DFT results

amorphous Al2O3 with 7.2 OH per 100 Å² of surface, reaction O-H* + Mo(NtBu)2(NMe2)2 → O-Mo(NtBu)2(NMe2)* + HNMe2 (Mo(NtBu)2(NMe2)2 = bis(tert-butylimido)bis(dimethylamido)molybdenum) at a full inhibitor layer of bis(dimethylamino)dimethylsilane (bound by SiMe2(NMe2)2 + H* → SiC4H12N* + C2H7N; 1.8 per nm²), 1.11 nm² surface unit cell; ωB97M-V//r2SCAN+rVV10 (remark: not checked against measurements; one patch of a glass that a learned potential made; the slab has a lower form); reaction energy (from the separated reactants to the adsorbed products) -0.40 eV
amorphous HfO2 with 6.7 OH per 100 Å² of surface, reaction O-H* + Hf(NMe2)4 → O-Hf(NMe2)3* + HNMe2 (Hf(NMe2)4 = tetrakis(dimethylamido)hafnium) at a full inhibitor layer of trichloro(propyl)silane (bound by Si(nPr)Cl3 + H* → SiC3H7Cl2* + HCl; 2.5 per nm²), 1.19 nm² surface unit cell; optB88-vdW//r2SCAN+rVV10 (remark: not checked against measurements; a surface atom is drawn up, over an unknown barrier; one patch of a glass that a learned potential made; other bonds change too; the separated products may be too high); reaction energy (from the separated reactants to the separated products) -1.55 eV
Cl loss from adsorbed MoNCl3 to give MoNCl2* and Cl* on β-Mo2N(001) with Mo/N termination; optB88-vdW//rev-vdW-DF2 (remark: this method puts whole depositions too far uphill); reaction energy (each species adsorbed separately) 0.15 eV
substitutional nitrogen impurity (N_O) in an amorphous oxide of In and Ga in the atomic ratio 1:5, charge +1, as N bonded to an O, with O bonded to Ga at 1.85 Å, and N bonded to Ga at 1.93 Å, Ga at 1.93 Å, In at 2.28 Å; DFT (r2SCAN) (remark: a learned potential made the glass); O-N bond length 1.470 Å; highest harmonic wavenumber of the defect's atoms, with the host held 900 cm-1; Bader charge of that O -0.86 e; Bader charge of that N -0.92 e
InGaZnO4 (R3m) with Be on 6.25% of the Zn sites (7.7×10²⁰ cm⁻³), crystal with Ga and Zn in separate layers, periodic array of neutral dopants, at the undoped r2SCAN lattice, no spin-orbit coupling; DFT (r2SCAN) (remark: not checked against measurements); number of free carriers per dopant in the host's bands 0.00
gas-phase EI fragmentation AlCl2(OH2) + e⁻ → [AlCl(OH2)]⁺ + Cl + 2e⁻; ωB97M-V//ωB97X-D3(BJ) (remark: not checked against measurements); thermochemical threshold energy at 0 K 11.03 eV
Cl-terminated Si(001)-(2×1) with one subsurface Ge atom directly below the reaction site, reaction GeH4(g) + Cl* → H* + GeH3Cl(g) (exchange with a surface group; the two bonds swap partners) at a surface Si atom, surface cell area 2.36 nm²; HSE06-D3(BJ)//r2SCAN+rVV10 (remark: not checked against measurements); activation barrier (from the adsorbed state) 1.59 eV; transition-state energy (relative to the separated reactants) 1.43 eV; reverse barrier (from the adsorbed products) 1.24 eV; overall barrier (largest rise from any state to a later one, desorption included) 1.59 eV
amorphous indium gallium zinc oxide with an atomic ratio of In:Ga:Zn = 2:3:1, Ga atom (neighbours O at 1.82, 1.84, 1.88 and 1.88 Å; nearest metal Zn at 3.01 Å; 2.92 Å from the defect) at interstitial H (charge 0; as H on metal; nearest metals Zn at 1.8 Å, Ga at 2.6 Å, Ga at 2.7 Å, Ga at 2.9 Å and Zn at 3.1 Å); HSE06 on r2SCAN geometries (remark: a learned potential made the glass; this form is never the stable one in HSE06); net s spin on the atom (in its PAW sphere) -0.001 electrons; net p spin on the atom (in its PAW sphere) -0.002 electrons; net d spin on the atom (in its PAW sphere) 0.000 electrons
wurtzite gallium nitride, Hf–vacancy complex (Hf_Ga–V_Ga), at the energy minimum of the migration path; DFT (r2SCAN) (remark: a rival form or path lies close; not checked against measurements); relaxation volume (charge -2, Fermi level at the valence band top) 7.7 Å³; relaxation volume (charge -2, Fermi level at the conduction band bottom) -3.7 Å³
β-silicon nitride, substitutional Ta impurity at the Si site (Ta_Si), net magnetization 0 μB (q = +1), 1 μB (q = 0); DFT (r2SCAN) (remark: this method missed its lab check); transition level above valence band (+1/0) 2.52 eV; transition level below conduction band (+1/0) 2.47 eV
Ge-doped monoclinic ZrO2 (P21/c) with 6.25% of cation sites substituted, polar-phase (001) in-plane lattice, ε∥ = -3%, this phase in its lowest-energy epitaxial orientation, single quasirandom Zr30Ge2O64 supercell; r2SCAN+rVV10; mean Bader charge of Ge 2.54 e; mean Bader charge of Zr 2.67 e; mean Bader charge of O -1.33 e
Ir adatom on free-standing N-doped monovacancy graphene, with the 3 atoms around the C vacancy replaced by N, where the adatom comes to rest; r2SCAN+rVV10 (remark: the spin state depends on the k-mesh); Hirshfeld moment of Ir 1.30 μB; net spin moment 2 μB
the gas-phase dissociative electron attachment e⁻ + Ge(SiH3)4 → Ge(SiH3)3 + SiH3⁻; B2GP-PLYP-D3(BJ)//ωB97X-D3(BJ) (remark: not checked against measurements); thermochemical threshold energy at 0 K 1.76 eV
diamond-cubic Ge (Fd-3m), Cr on Ge's site, net spin 3 μB at charge -1 and 4 μB at charge -2; DD-r2SCAN (remark: one charge would lose its carrier to a band; this level is far from its measurements); transition level above valence band (-1/-2) 0.78 eV; transition level below conduction band (-1/-2) -0.08 eV; vs experiment: Ge (Fd-3m): defect level above the valence band = 0.12 eV (for Cr, acceptor, second ionization level (E2)), defect level below the conduction band = 0.364 eV (single crystal, for Cr, substitutional, acceptor, 2-/3-, apparent activation energy, DLTS)
ruthenium silicide Ru2Si (Pnma), suspended 0.45 nm diameter [001]-oriented nanowire, 9-atom Ru6Si3 repeat unit, axial transport at 300 K; DFT (r2SCAN) (remark: not checked against measurements; partly reconstructed from the ideal cut; magnetic here, unlike the bulk, perhaps spuriously; gapped, so only thermal carriers conduct and the value is very unsure; a lower magnetic state may have been missed); ballistic conductance 0.0827 G₀; ballistic conductance per cross-sectional area 0.0405 ×10¹⁵ S/m²; ratio to the bulk's ballistic conductance per area 0.0747; ratio to the bulk's conductivity (at the same constant relaxation time) 0.0407
pristine (010) facet of Pnma NiSi (smallest lattice constant b), Si atom (in SiH3; bonded to 3 H, and to 2 Ni and Si of the surface) of reacted SiH4 (split into SiH3 (on Ni and Si) and H (on Si)), surface coverage 0.89 nm⁻²; r2SCAN ΔSCF on r2SCAN+rVV10 geometries (remark: its lab check passed, but had no case like this; the thin slab distorts; the surface is metastable, as it has a lower form; other products may be lower); core-level Si 2p3/2 binding energy (from the Fermi level, calibrated to one measured line) 100.14 eV; core-level Si 2p3/2 binding-energy shift (relative to the substrate's own line) 0.58 eV; initial-state part of the Si 2p3/2 shift (relative to the substrate's own line) 0.16 eV; final-state (screening) part of the Si 2p3/2 shift (relative to the substrate's own line) 0.42 eV
Si(110) with a monolayer of H (one on each outermost Si atom), etch step F2(g) → F (on a further H) + F (on the site's own Si), with the surface's Si-Si (the named bond) and Si-H parted, which frees HF (the first reaction of F2 near the Si-Si back bond of (*Si)(*SiH)2SiF), 1.25 nm² supercell; RPBE//r2SCAN+rVV10 (remark: not checked against measurements); reaction energy (from the separated reactants to the product) -5.55 eV
adsorbate-free W (110) facet, surface W atom (bonded to 10 W, and to Cl of the adsorbate; level with the adsorbate-free surface's top heavy atom; one of 8 alike) beside the adsorbed product of the step MoCl4* → MoCl3* + Cl* (earlier: MoCl5 dissociates at its bond to Cl), surface coverage 0.88 nm⁻²; RPBE ΔSCF on r2SCAN+rVV10 geometries (remark: its lab check passed, but had no case like this; the product may have lower forms); core-level W 4f7/2 binding energy (from the Fermi level, calibrated to one measured line) 31.20 eV; core-level W 4f7/2 binding-energy shift (relative to the substrate's own line) -0.20 eV
Pca2_1 Hf0.5Zr0.5O2 (110) slab in vacuum (8 cation layers), polar c axis, alternating Hf/Zr planes, 1 × (O → 2 Cl) per 37 Å² surface cell on each side; r2SCAN+rVV10 (remark: not checked against measurements; the k-mesh can miss a band edge); electron affinity (from the bulk band edge, mean of both faces) 4.29 eV
barium-doped HfO2 in the polar Pca2_1 phase, Ba on 3.12% of cation sites with compensating V_O on 1.56% of O sites, (001) film, -2% biaxial strain, Hf31BaO63 SQS cell, single domain, axis 1 = long axis, axis 3 ∥ P (fluorite reference); DFT (r2SCAN) (remark: not checked against measurements); piezoelectric constant e33 -0.70 C/m²; piezoelectric constant e31 -1.03 C/m²; piezoelectric constant e32 -1.57 C/m²; piezoelectric constant e15 -0.09 C/m²; piezoelectric constant e24 0.68 C/m²
ZB indium phosphide, interstitial O (O_i), neutral point defects, number density 1·10²⁰ cm⁻³; HSE06 (partly with r2SCAN force constants) + T-matrix and Boltzmann transport (remark: the same calculation in r2SCAN missed its lab check; rough, as an atom is too loosely held to be harmonic); mean phonon-defect scattering rate (0.5 THz) 0.043 ns⁻¹; mean phonon-defect scattering rate (1 THz) 74 ns⁻¹; mean phonon-defect scattering rate (1.5 THz) 26 ns⁻¹; mean phonon-defect scattering rate (2 THz) 47 ns⁻¹; mean phonon-defect scattering rate (3 THz) 40 ns⁻¹
erbium-doped Hf0.5Zr0.5O2 in the polar Pca2_1 phase, Er on 6.25% of cation sites with compensating V_O on 1.56% of O sites, no applied stress, Hf15Zr15Er2O63 quasirandom supercell (one configuration), homogeneous reversal via polar-spacer layer interchange; r2SCAN+rVV10; mean travel of the anions relative to the cations 0.536 Å; effective charge of an anion over its travel -1.96 e
amorphous InGaZnO4 (cooled at 3 K/ps), O atom (bonded to 2 In, 1 Ga and 1 Zn; 3.14 Å from the defect) at an O vacancy holding one H (charge +1; as H on metal; the missing O was bonded to 3 In; nearest metals In at 1.9 Å, In at 2.2 Å, In at 2.3 Å, Ga at 2.9 Å and Ga at 3.5 Å); LAK on r2SCAN geometries (remark: such values missed their lab check; a learned potential made the glass); quadrupole coupling C_Q of ¹⁷O 1.44 MHz
decomposition of surface-bound CH3CCHC to surface-bound CH2CCHC and hydrogen adatom on Ru(10-11); rev-vdW-DF2; C-H distance in the transition state (breaking bond) 1.54 Å; magnitude of the transition state's imaginary frequency (rigid slab) 927 cm-1; net Bader charge on the adsorbate in the transition state -0.94 e; zero-point correction to the forward barrier -0.13 eV